Simulation summary

| formula | symmetry | system | functional | remark | result |
|---|---|---|---|---|---|
| amorphous indium gallium oxide with an atomic In:Ga ratio of 1:2 | - | metal with a share of the trapped electrons at an O vacancy holding one H (charge -1; with two electrons trapped on metals) | LAK on r²SCAN geometries | such values missed their lab check, which had only other elements; a learned potential made the glass; some sites may ionize in a larger cell; some sites aren't minima in HSE06; some sites include a lasting rearrangement of the glass; most sites are probably less stable than at charge +1 | size of the quadrupole coupling C_Q of ¹¹⁵In (mean over the 6 sites where it's bonded to 5 O) 256 MHz |
| α-quartz GeO2 | P3121 | vacancy of Ge, net spin 1 μB at charge -3 and 0 μB at charge -4 | HISS | one charge is never the lowest (negative U); an unsure charge correction; such values missed their lab check | relaxation energy (charge -3, from the geometry of charge -4) 2.76 eV; relaxation energy (charge -4, from the geometry of charge -3) 1.55 eV |
| a-In–Ga–Zn–O with cation ratio In:Ga:Zn = 3:2:1 | - | O atom (bonded to 3 In and 1 Zn; 3.37 Å from the defect) at an O vacancy (charge 0; the missing O was bonded to 1 Ga and 3 Zn; nearest metals Zn at 1.6 Å, Ga at 1.7 Å, Zn at 2.3 Å, Zn at 2.5 Å and In at 3.2 Å) | LAK on r²SCAN geometries | such values missed their lab check; a learned potential made the glass | quadrupole coupling C_Q of ¹⁷O -2.19 MHz |
| thermal ALD of Ru on Ru(10-15) from Ru(chd)(CO)3, then NH3 | - | doses: 10 Pa for 2 s then 100 Pa for 10 s, with 5 s purges, chd: 1,3-cyclohexadiene | a mean-field microkinetic model on RPBE//rev-vdW-DF2 (worse than guessing on published processes) | this model missed its lab check; every site acts as a step edge in the model; the precursor already loosens a ligand as it lands; the model has no sink for the precursor's carbon, so any that stays limits growth; no growth of Ru; that may be false, as this functional puts deposition too far uphill | net Ru growth per cycle (100 °C) 0.0097 atoms/nm² |
| Co-doped Cu(100) (one substitutional Co in the topmost layer) | - | - | rev-vdW-DF2 | this method missed its lab check on pure metals | substitution energy (Co taken from ferromagnetic solid Co, Cu returned to solid Cu) 1.08 eV |
| ZrAl3 | I4/mmm | D023 structure, in tension along [110], other stresses relaxed | RPBE | the same calculation in r2SCAN missed its lab check | ideal tensile strength (first peak of the true stress) 15.7 GPa |
| the gas-phase dissociative ionization e⁻ + CoCl2(OMe2) → CoCl(OMe2)⁺ + Cl + 2 e⁻ | - | - | CCSD(T)//ωB97X-D3(BJ) | not checked against measurements | thermochemical threshold energy at 0 K 10.94 eV |
| La–K co-substituted SrZrO₃ perovskite, 1 La + 1 K on Sr sites in a 8-f.u. cell | - | most stable configuration found, fully relaxed, Pm symmetry, pseudocubic a ≤ b ≤ c, clamped single-domain values at 0 K | PBEsol | the same calculation in r2SCAN+rVV10 missed its lab check; the cell is polar, so this may be a frozen ferroelectric's response | mean static permittivity 36.3; static permittivity along a 37.1; static permittivity along b 38.3; static permittivity along c 33.4 |
| VN (vanadium nitride) | No. 225 | shear plane (111), shear direction [112̄], remaining stresses zero | r²SCAN | not checked against measurements; in r2SCAN the structure is unstable, or nearly so, even before it's strained; another distortion may set in much earlier; earlier instabilities weren't tested | engineering shear strain at the peak stress 49 % |
| amorphous In-Ga oxide (In:Ga = 1:5) | - | O atom (bonded to 3 Ga; 2.57 Å from the defect) at an O vacancy holding one H (charge -1; as H on metal; the missing O was bonded to 3 Ga; nearest metals Ga at 1.7 Å, Ga at 1.8 Å, Ga at 2.2 Å, In at 3.2 Å and Ga at 3.4 Å) | r²SCAN | such values missed their lab check; a learned potential made the glass; metals trap two of the electrons, and in HSE06 such forms are almost never as stable as charge +1 | quadrupole coupling C_Q of ¹⁷O 6.54 MHz; field-gradient asymmetry η 0.12 |
| ZrO₂ (polar orthorhombic Pca2₁) doped with Zn on 3.12% of the cation sublattice and charge-balanced by vacancies on 1.56% of O sites | - | (111) thin film, 0% epitaxial strain, one Zr₃₁ZnO₆₃ SQS supercell, lowest unconstrained path found for ferroelectric switching of 32 f.u. | LDA | not checked against measurements | switching barrier 19.6 meV per formula unit |
| alpha-alumina | No. 167 | Hg substitutional on Al, spin magnetic moments of 1 and 0 μB in charge states -2 and -3, respectively | r²SCAN | such values missed their lab check | relaxation energy (charge -2, from the geometry of charge -3) 1.37 eV; Huang Rhys factor (charge -2, from the geometry of charge -3) 29; effective phonon energy (charge -2, along the -2/-3 configuration coordinate) 38 meV; relaxation energy (charge -3, from the geometry of charge -2) 1.20 eV; Huang Rhys factor (charge -3, from the geometry of charge -2) 26; effective phonon energy (charge -3, along the -2/-3 configuration coordinate) 36 meV |